{"formula": "parallel bilayer SnS2, AbC AbC → AbC BcA sliding", "case": "stacking listed bottom to top, anions in uppercase", "xc": "rev-vdW-DF2", "remark": "not checked against measurements", "peak interlayer shear stress (out of AbC AbC stacking) [MPa]": 467}
{"formula": "stack of two identically oriented WS2 monolayers gliding from the AbA BcB to the AbA CaC arrangement", "case": "out-of-plane pressure of 8 GPa, stacking labeled bottom to top, anions in uppercase", "xc": "optB86b-vdW", "remark": "not checked against measurements", "peak interlayer shear stress [MPa]": 1831}
{"formula": "bilayer of PtSSe (Se-Pt-S from the bottom) on GaS sliding from AbbA BaC to AbbA CbA stacking", "case": "stacking listed bottom to top, anions in uppercase, layers strained to a common in-plane lattice constant", "xc": "r2SCAN+rVV10", "remark": "not checked against measurements; the shear stress is rough", "peak interlayer shear stress (out of AbbA BaC stacking) [MPa]": 318}
{"formula": "bilayer of GaSe-type GaInTe2 (Te-Ga-In-Te from the bottom) sliding from AbbA BaaB to AbbA CbbC stacking", "case": "stacking listed bottom to top, anions in uppercase", "xc": "LDA", "remark": "not checked against measurements", "peak interlayer shear stress (out of AbbA CbbC stacking) [MPa]": 440}
{"formula": "bilayer of GaSe-type Ga2SSe (Se-Ga-Ga-S from the bottom) on GaS sliding from AbbA BccB to AbbA CaaC stacking", "case": "stacking listed bottom to top, anions in uppercase, layers strained to a common in-plane lattice constant", "xc": "r2SCAN+rVV10", "remark": "not checked against measurements; the shear stress is rough", "peak interlayer shear stress (out of AbbA CaaC stacking) [MPa]": 283}